Simulation summary

Within r2SCAN meta-GGA, the (0001) surface of Ba5Ga5Sn [P-6m2] (ending in Ba over BaGa) is found to have a work function φ of 2.33 eV.